{"compound": "Ag2GeHgSe2Te2", "space_group": "Fmm2, #42", "system": "under uniaxial strain of +3% in the [100] direction, other dimensions fixed", "method": "sX-LDA", "theoretical direct gap Eg,dir [eV]": 0.213}
{"compound": "AlBGa2P4", "space_group": "Amm2, #38", "method": "DD-RSH-CAM", "theoretical direct gap Eg,dir [eV]": 1.693}
{"compound": "AlMoNb4", "space_group": "P4/mmm, #123", "method": "r2SCAN+rVV10", "ΔEf [eV/atom]": -0.14}
{"compound": "Cd2Hg2MgS6Zn", "space_group": "Cm, #8", "system": "-1% (001) biaxial strain", "method": "PBEsol", "E_strain [meV per atom]": 1.129, "half-trace of the in-plane stress tensor (compression negative) [GPa]": -0.771}
{"compound": "Nb2W3Zr", "space_group": "P4/mmm, #123", "method": "PET-MAD-S 1.6 (machine-learned potential)", "volume [A^3/atom]": 17.6}
{"compound": "Co2MnSn4", "space_group": "R-3m, #166", "method": "MACE-MPA-0 (machine-learned potential)", "remark": "without LO-TO splitting", "ω_max(Γ) [1/cm]": 189}
{"compound": "Al2TaW", "space_group": "Pm, #6", "method": "EAM (force field)", "remark": "doubtful: it relaxed to a cell whose proportions differ from the given one's by over 8%", "bulk modulus B0 [GPa]": 125}
{"compound": "BCo2Ga2La", "space_group": "P4/mmm, #123", "system": "under +3.38% shear between [100] and [001]", "method": "SCAN+rVV10", "net magnetization [Bohr magnetons per atom]": 0.29}